According to VASP (LDA), 45 nm of Si with 4×10²⁰ cm⁻³ As on 3×10¹⁷ cm⁻³ B, after 0.0015 s at 1250 °C with 5 times the interstitials has a drive-in of 2.74 nm, a sheet resistance of 122 Ω/sq, a slope at the junction of 0.389 nm/decade and an active dopant at the surface of 27.0 10¹⁹ cm⁻³.